Calculated properties

substrate-free Hf₀.₅Zr₀.₅O₂ film with a thickness of 8 cation layers, cut parallel to the (011) plane of the polar Pca21 crystal, 1 F⁻ added at the positive polar surface and 1 F replacing O at the negative one per 75 Å², 1×2 in-plane supercell, polar c axis, Hf planes alternating with Zr planes by one-shot HSE06 on r²SCAN+rVV10 orbitals and geometries (remark: not checked against measurements; includes the effect of the field from its faces' net charge; the bare film is only metastable) -> total-energy change from the pristine slab per charge pair introduced at the surfaces, with HF as reactant and H₂O as product (negative = exothermic) -4.494 eV